First-principles data

optB88-vdW//rev-vdW-DF2 run on reaction Ti(N(CH3)2)2* → Ti(N(CH3)2)* + N(CH3)2* on Si-terminated C49-TiSi2(021) (axes a < c < b) (remark: the same calculation in rev-vdW-DF2 missed its lab check) finished: activation barrier from the adsorbed reactant = 0.34 eV
r2SCAN+rVV10//rev-vdW-DF2 run on *SiCl₃N(CH₃)₂ → *N(CH₃)₂ + *SiCl₃ on the Si-terminated (112) facet of tetragonal-phase WSi₂ (remark: the same calculation in rev-vdW-DF2 missed its lab check; only an estimate, as no saddle converged) finished: activation barrier from the adsorbed reactant = 1.42 eV, energy of the transition state relative to the gas-phase reactant = 0.34 eV